| compound | symmetry | system | theory | remark | result |
|---|---|---|---|---|---|
| La₃Pt₂NiIn₃ | P6̄2m, no. 189 | (101̄0) slab, thickness t = 19.7 Å | DFT-r2SCAN | - | γ_surf 1.17 J m⁻² |
| GaAl₆As₆Sb | R3m, no. 160 | neutral Al vacancy defect (VAl) (site 5 of 6), supercell of 42 atoms | DFT-PBEsol | doubtful: the moment doesn't fit the electron count, so bands are partly filled on this k-mesh | calculated energy of the lowest unoccupied state relative to the highest occupied state 0.000 eV |
| Li2Ba2SbBi | P-6m2 | - | DFT-PBEsol | - | electron band mass 0.32 m0 |
| Sc₃Rh₂In₄ | P6̄, no. 174 | Cd on the In site (CdIn) (12-fold site), 1 out of 12 | DFT-r2SCAN | - | substitutional energy 0.68 eV |